Calculated properties

Within r²SCAN+rVV10, Na2Mg5In3 (I4/mmm) is found to have a mass density of 3.36 g cm⁻³, an energy above the lowest-energy combination of other phases of 25 meV per atom, a cohesive energy per atom of 2.04 eV/atom and a Fermi-level density of states of 0.28 per eV per atom.
Within r²SCAN, Mn5Al (Cmmm) is found to have a mass density of 6.05 g cm⁻³, an energy above the lowest-energy combination of other phases of 24 meV per atom, a cohesive energy per atom of 3.39 eV/atom and a Fermi-level density of states of 0.63 per eV per atom.
Hf2ZnN (Cmcm) was studied in r²SCAN, where its mass density equals 12.13 g cm⁻³, its energy above the lowest-energy combination of other phases equals 40 meV per atom, its cohesive energy per atom equals 5.89 eV/atom and its Fermi-level density of states equals 0.39 per eV per atom.
NaMgAu (Pnma) was studied in r²SCAN, where its mass density equals 6.07 g cm⁻³, its energy above the lowest-energy combination of other phases equals 23 meV per atom, its cohesive energy per atom equals 2.45 eV/atom and its Fermi-level density of states equals 0.34 per eV per atom.
ZrRhIn5 (P4/mmm) was studied in r²SCAN, where its mass density equals 8.40 g cm⁻³, its energy above the lowest-energy combination of other phases equals 5 meV per atom and its Fermi-level density of states equals 0.37 per eV per atom.
CsAlF4 (P-62m) was studied in r²SCAN+rVV10, where its mass density equals 4.18 g cm⁻³, its energy above the lowest-energy combination of other phases equals -15 meV per atom and its cohesive energy per atom equals 5.03 eV/atom.
KInTe2 (I4/mcm) was studied in r²SCAN+rVV10, where its mass density equals 5.01 g cm⁻³ and its cohesive energy per atom equals 3.03 eV/atom.
Within r²SCAN+rVV10, rhombohedral BiAlO3 (R3c) is found to have a mass density of 8.58 g cm⁻³, an energy above the lowest-energy combination of other phases of 30 meV per atom and a cohesive energy per atom of 5.31 eV/atom. When it is measured, the density is 8.201 g/cm³ (perovskite, from unit-cell volume).
calcite CaCO3 (R-3c) was studied in r²SCAN+rVV10, where its mass density equals 2.75 g cm⁻³, its energy above the lowest-energy combination of other phases equals 9 meV per atom and its cohesive energy per atom equals 6.17 eV/atom. Experiment gives it a density of 2.7 g/cm³ (calcite (Iceland spar), 290 K) and a cohesive energy of 2849.3 kJ/mol (298 K, enthalpy of atomisation at 298.15 K).
ZnAuGaSe3 (Cm) was studied in r²SCAN+rVV10, where its mass density equals 6.68 g cm⁻³, its energy above the lowest-energy combination of other phases equals 105 meV per atom, its cohesive energy per atom equals 3.26 eV/atom and its Fermi-level density of states equals 0.01 per eV per atom.
Sc2TeSe2 (Fddd) was studied in r²SCAN+rVV10, where its mass density equals 4.81 g cm⁻³, its energy above the lowest-energy combination of other phases equals 16 meV per atom and its cohesive energy per atom equals 5.05 eV/atom.
Cu2HgSiTe2Se2 (C2) was studied in r²SCAN, where its mass density equals 6.34 g cm⁻³, its energy above the lowest-energy combination of other phases equals 35 meV per atom and its cohesive energy per atom equals 3.05 eV/atom.